Formula; Space group; System; Theory; Bulk modulus [GPa]
Ta3NbC4; Fmm2; -; PET-OMat-S (machine-learned potential); 272
Cd7HgS6Se2; P3m1; -; Stillinger-Weber (force field); 59
F1 K3 S1; Pm-3m; -; r²SCAN; 28
Pb2 Sc6 Sn1 Zn6; C2/m; -; SevenNet-l3i5 (machine-learned potential); 76
As2 Ba5 O1 Se1; P4/mmm; in the unit cell of Ba5Sb2OSe; GGA-PBEsol; 29
Br6 Sn1 Zn1; R-3; -; PET-MAD-S 1.6 (machine-learned potential); 29
Ga4 In2 S3 Te3; Cm; -; MACE-MPA-0+D3(BJ) (machine-learned potential); 27
Ag2 Al3 Cu1; P4/mmm; -; r²SCAN; 106